Simulation summary

MnLi2SiTe4 in No. 121
functional: hybrid DFT (HSE06)
computed band gap: 1.59 eV

BiGaAs2 in No. 160
functional: rev-vdW-DF2
density: 6.864 g/cm³
mean distance to the nearest neighbour: 2.640 Å
lattice constant a: 3.992 Å
lattice constant c: 22.54 Å
mean distance from the Ga site to its 3 nearest neighbours: 2.468 Å